Calculated properties

We ran r2SCAN on AlCLaO (R3̄m) and found that its conduction-band effective mass is 0.38 m₀.

We ran r2SCAN on Al₂AsB₂P₃ (P3m1) and found that its conduction-band effective mass is 0.28 m₀.

We ran LDA on As₂BrCISr₂ (Cm) and found that its conduction-band effective mass is 1.93 m₀.

We ran PBEsol on As₂GeMg₂P₂Pb (C2) and found that its conduction-band effective mass is 0.07 m₀.

We ran r2SCAN on Ag₂Ga₂S₃Te (C2) and found that its conduction-band effective mass is 0.15 m₀.

We ran r2SCAN on Al₃As₂Sb (Imm2) and found that its conduction-band effective mass is 0.33 m₀.

When LuO₈V₂Y (I4̄m2) is calculated with HISS, the conduction-band effective mass is 1.07 m₀.

We ran PBEsol on NaAgCdSnS4 (I-4) and found that its conduction-band effective mass is 0.17 m₀.

We ran r2SCAN on BiLa₃S₃ (C2/m) and found that its conduction-band effective mass is 0.49 m₀.

When CaZn5O6 (C222) is calculated with r2SCAN, the conduction-band effective mass is 0.25 m₀.

We ran r2SCAN on Cd₂CuInS₄ (I4̄2m) and found that its conduction-band effective mass is 0.11 m₀.

We ran r2SCAN on F₄S₃SeZn₄ (P1) and found that its conduction-band effective mass is 0.65 m₀.

When Na2InSbBr6 (R3) is calculated with TASK (remark: doubtful), the conduction-band effective mass is 1.22 m₀.

We ran PBEsol on BaO₉Sn₂Sr₂Ti (P3m1) and found that its conduction-band effective mass is 0.41 m₀.

When CsN₂P (Fd3̄m) is calculated with LAK, the conduction-band effective mass is 0.37 m₀.

When In2Al3GaP6 (P1) is calculated with LDA, the conduction-band effective mass is 0.35 m₀.

We ran PBEsol on Ba₃O₂S (P3̄m1) and found that its conduction-band effective mass is 0.47 m₀.

When BeBrI₃Zn (P1) is calculated with rVV10, the conduction-band effective mass is 0.77 m₀.

When SSeTe₂Zn₄ (I4̄2m) is calculated with r2SCAN, the conduction-band effective mass is 0.14 m₀.

When BaCaFSb (P4/nmm) is calculated with r²SCAN+SOC, the conduction-band effective mass is 0.74 m₀.

We ran WC on LiMgZrAu (F-43m) (remark: doubtful: the gap is so narrow that the bands may be inverted) and found that its conduction-band effective mass is 0.24 m₀.

When BaCdO₆Pt₂ (Amm2) is calculated with LDA, the conduction-band effective mass is 1.22 m₀.

We ran LDA on Au₂Cs₂KP₂Rb (Pm) and found that its conduction-band effective mass is 0.40 m₀.

We ran GLLB-SC on Cd₃S₃SeZn (R3m) and found that its conduction-band effective mass is 0.15 m₀.

When Ra4SrO5 (I4/m) is calculated with TPSS (remark: doubtful), the conduction-band effective mass is 0.51 m₀.

When Ag2Cd2I3Cl3 (Cm) is calculated with r2SCAN, the conduction-band effective mass is 0.30 m₀.

When CuLiNa₂O₂ (I4/mmm) is calculated with PBEsol (remark: doubtful: two programs disagree under PBEsol), the conduction-band effective mass is 2.88 m₀.

When B₃GaO₁₂Sc₄ (P1̄) is calculated with r2SCAN, the conduction-band effective mass is 0.65 m₀.

When Al₅As₂P₂Sb (I4̄m2) is calculated with TASK, the conduction-band effective mass is 0.36 m₀.

When Ba2Sn3PbO6 (P1) is calculated with r2SCAN (remark: doubtful), the conduction-band effective mass is 0.65 m₀.

When HgSSe₃Zn₃ (Cm) is calculated with r2SCAN, the conduction-band effective mass is 0.10 m₀.

When K₂Li₂SeTe (Pmc2₁) is calculated with WC, the conduction-band effective mass is 0.25 m₀.